MgO (magnesia), nitrogen–titanium complex (NO–TiMg), charge 0, spin 1/2, about C4v symmetry, nucleus: Mg with 5 O at 2.09 to 2.14 Å and 1 N at 2.12 Å, 2.91 Å from the atom with the most spin, mean of 4 alike / DD-PBE0 on HSE06 geometries (remark: the isotropic part lacks core polarization) / ²⁵Mg isotropic hyperfine coupling constant 0.31 MHz / axial component b of the ²⁵Mg hyperfine tensor (A<sub>∥</sub> = A<sub>iso</sub> + 2b) -0.18 MHz